DFT results

At the r²SCAN+U and HSE06 level, monoclinic RbMnHP3O10 (C2/c, monoclinic) (remark: has imaginary modes) shows an electronic part of the relative permittivity (εel) of 2.57, a real part of the refractive index of 1.60, an optical birefringence of 0.083, a sub-bandgap reflectance of 0.054, a clamped-ion polarisability of 18.1 Å³ per formula unit and a max. polar LO freq. of 1426 1/cm. At the r²SCAN+rVV10 level, Ca3Sn2S7 (P63) (at 600 K) shows an ω at 50% κph accumulation of 42 1/cm and an ω at 90% κph accumulation of 88 1/cm.